First-principles data

Task: estimate the DFT (PBEsol) result for zircon-type ZrSiO4.
Answer: enthalpy of formation -3.3 eV per atom
In experiments on it, the formation enthalpy is -2033.4 kJ/mol, or -3.5125 eV/atom (zircon).

Task: estimate the SevenNet-l3i5 (machine-learned potential) result for GaAl3O6 in R3.
Answer: enthalpy of formation -2.7 eV per atom